Simulation summary

compound  case  functional  remark  result
bare anatase TiO2(001)  etch step CHF3(g) → CF2 (near the surface, with no covalent bond to it) + F (on 1 Ti) + H (on 1 O) (CHF3 breaking its C-F bond), 1.28 nm² cell  r2SCAN+rVV10  the saddle covers only a later part of the step  Bader charge of the reacting Ti at the TS 2.33 e; Bader charge of the reacting O at the TS -1.07 e; Bader charge of the reacting C at the TS 1.46 e; Bader charge of the reacting F at the TS -0.65 e
pristine TiN(100)  reaction MoO2Cl2 → MoO2Cl* + Cl* at a full inhibitor layer of benzotriazole (bound by benzotriazole → C6H4N3* + ½ H2; 5.0 per nm²), 1.78 nm² cell  r2SCAN+rVV10  its electronic state is in doubt  net Bader charge of the reacting Ti atom at the TS 1.92 e; net Bader charge of the reacting Mo atom at the TS 2.27 e; net Bader charge of the reacting Cl atom at the TS -0.72 e